| compound | space group | system | method | calculated band gap [eV] |
|---|---|---|---|---|
| AuGaS2 | Cc | (010) surface, 4.2 Å film | GW (G₀W₀@r2SCAN) | 3.77 |
| Pd2AuAg2In2 | C2/m | (100) surface, 4.6 Å film | optPBE-vdW | 0.00 |
| AlB2-type zirconium diboride | - | (10-11) facet, 6.5 Å thick layer | HSE06 hybrid DFT | 0.00 |
| cubic TaWCr2 | Fm-3m | (110) facet, 4.3 Å thick layer | r2SCAN meta-GGA | 0.00 |